Calculated properties

Formula  Space group  Case  Functional  Remark  Isotropic hyperfine coupling constant a$_{iso}$ for ¹¹⁵In [MHz]  Axial component of the ¹¹⁵In hyperfine tensor, (A∥ − a$_{iso}$)/2 [MHz]
bixbyite In2O3  Ia-3  Fe on In's site, charge +2, spin 3/2, on the In site with 6 O at a mean 2.18 Å, about S6 symmetry, nucleus: In with 6 O at 2.17 to 2.23 Å, 5.07 Å from the atom with the most spin, mean of 6 alike  DD-PBE0 on HSE06 geometries  the isotropic part lacks core polarization  1.03  0.13
InGaZnO$_{4}$  P2/m  $\mathrm{Sn_{Ga}}$–$\mathrm{V_{Zn}}$ complex, Ga and Zn ordered in rows, charge 0, spin 1/2, about C1 symmetry, nucleus: In with 6 O at 2.13 to 2.22 Å, 2.22 Å from the atom with the most spin, the higher in isotropic coupling's size of 2 such  DD-PBE0 on HSE06 geometries  this charge is never the stable one; the isotropic part lacks core polarization  -177  1.64